First-principles data

LaRh2B2C in I4/mmm, cell parameters taken from LaRh2B2N by r²SCAN+D3(BJ)-ATM -> density of electronic states g(E) within roughly 0.2 eV on either side of the Fermi level 0.333 states/eV per atom
CaAuC2 in Amm2 by vdW-DF3-opt1 -> density of electronic states g(E) within roughly 0.2 eV on either side of the Fermi level 0.284 states/eV per atom, average band velocity magnitude at E_F 4.710 10⁵ m/s
TiCoGe in P-62m, (0001) biaxial strain, ε = +2.4% by WC (remark: doubtful: the average over energy may be far from the value at the Fermi level itself, and can even change the other way) -> density of electronic states g(E) within roughly 0.2 eV on either side of the Fermi level 0.826 states/eV per atom
Zr3S3Se2Te in P3m1 by BEEF-vdW -> density of electronic states g(E) within roughly 0.2 eV on either side of the Fermi level 0.220 states/eV per atom
BaCuSi2 in R-3m by M06-SX -> density of electronic states g(E) within roughly 0.2 eV on either side of the Fermi level 0.262 states/eV per atom
LaPdGe2Sn in I4mm by HSE06 -> density of electronic states g(E) within roughly 0.2 eV on either side of the Fermi level 0.220 states/eV per atom
HfNb2WN4 in Pmm2 by WC -> density of electronic states g(E) within roughly 0.2 eV on either side of the Fermi level 0.222 states/eV per atom
Ba5Ga in P4/mmm by HSE06 -> density of electronic states g(E) within roughly 0.2 eV on either side of the Fermi level 1.201 states/eV per atom
YPdZn in Cmcm by r²SCAN+SOC -> density of electronic states g(E) within roughly 0.2 eV on either side of the Fermi level 0.521 states/eV per atom
TaAl in P63/mmc by MS-B86bl -> density of electronic states g(E) within roughly 0.2 eV on either side of the Fermi level 0.482 states/eV per atom, average band velocity magnitude at E_F 5.842 10⁵ m/s
δ-AuSn in P63/mmc, -1% [0001] uniaxial strain by rev-vdW-DF2 -> density of electronic states g(E) within roughly 0.2 eV on either side of the Fermi level 0.342 states/eV per atom, average band velocity magnitude at E_F 11.29 10⁵ m/s, strain energy 0.815 meV/atom, axial stress under uniaxial loading (tensile positive) -1.193 GPa
Cu2In2Sn in P-3m1 by r2SCAN -> density of electronic states g(E) within roughly 0.2 eV on either side of the Fermi level 0.311 states/eV per atom, direction-averaged ω_p 7.543 eV, in-plane Drude plasma frequency 7.338 eV, ω_p ∥ c 7.936 eV, orientationally averaged ρλ figure of merit 10.29 10⁻¹⁶ Ω m², (ρλ)_ab 10.93 10⁻¹⁶ Ω m²
CaGeN in P4/nmm by WC -> density of electronic states g(E) within roughly 0.2 eV on either side of the Fermi level 0.174 states/eV per atom
Ag2PS3 (silver hexathiohypodiphosphate) in Imm2, cell parameters taken from Ag2AsS3 by SG4 -> density of electronic states g(E) within roughly 0.2 eV on either side of the Fermi level 0.525 states/eV per atom
Sc3Ag2Zn3 in P-62m by HSE12s -> density of electronic states g(E) within roughly 0.2 eV on either side of the Fermi level 0.684 states/eV per atom
Ti2Se3 in R-3c, (0001) biaxial strain, ε = -0.5% by PBEsol -> density of electronic states g(E) within roughly 0.2 eV on either side of the Fermi level 0.818 states/eV per atom, strain energy 0.413 meV/atom, mean in-plane normal stress in the tension-positive convention -0.615 GPa